Simulation summary

BaSrZn2O2S2 (Amm2), (010) surface, 3.9 Å film / HSEsol / calculated direct gap Eg,dir 3.868 eV